* MnSnSe4 (manganese tin selenide) [P2/m]: r²SCAN+rVV10 cell volume per atom 24.1 Å^3/atom
* Bi3Sb2Se2 [P-1]: PBEsol cell volume per atom 31.1 Å^3/atom